1. Pd₂AuIn₂ (P4/mbm, tetragonal): DFT (r2SCAN) average volume per atom 18.2 Å3/atom